Interstitial O in periclase (magnesium oxide) (charge -1, spin 1/2, about D3d symmetry, nucleus: Mg with 6 O at 1.85 to 2.25 Å, 1.85 Å from the atom with the most spin, mean of 6 alike) was studied in HSE06 (remark: this charge is never the stable one; the isotropic part lacks core polarization), where its ²⁵Mg A-tensor eigenvalue closest to zero equals 2.59 MHz, its ²⁵Mg principal hyperfine coupling constant of intermediate magnitude equals 3.15 MHz and its principal value of A(²⁵Mg) with the greatest magnitude equals 3.42 MHz.